Simulation summary

| formula | space group | theory | result |
|---|---|---|---|
| Zr2HfN4 | No. 194 | r2SCAN | calculated smallest valence-to-conduction band separation at the same k-point 2.11 eV |
| Cr3CuS5 | No. 33 | HSE06 | calculated smallest valence-to-conduction band separation at the same k-point 1.12 eV |
| SnZrY2O6 | No. 5 | HSE06 | calculated smallest valence-to-conduction band separation at the same k-point 3.14 eV; bandgap calculated with spin–orbit coupling (SOC) 2.99 eV |
| FeCsO2 | No. 64 | HSE06 | calculated smallest valence-to-conduction band separation at the same k-point 4.46 eV; calculated density 4.56 g/cm^3; signed distance to the hull of all other phases (positive above) 13 meV/atom |